tetragonal CoNi2Hg in P4/mmm, tetragonal, at the lattice parameters of CoNi2Zn by PET-OMat-S (machine-learned potential) => elastic stiffness constant C44 123.0 GPa, VRH Poisson's ratio 0.356, polycrystalline longitudinal sound velocity 5.691 km s⁻¹, shear sound speed (polycrystalline) 2.689 km s⁻¹, θD from the mean sound velocity 399.8 K
orthorhombic AlSeCl in Pmmn, orthorhombic by MS1 => E_onset (α = 10 μm⁻¹) 4.018 eV, 589 nm reflectivity 16.56 %, refractive index at 589 nm 2.372, extinction coefficient at 589 nm 0.000, refractive index at 193 nm 2.637, extinction coefficient at 193 nm 0.847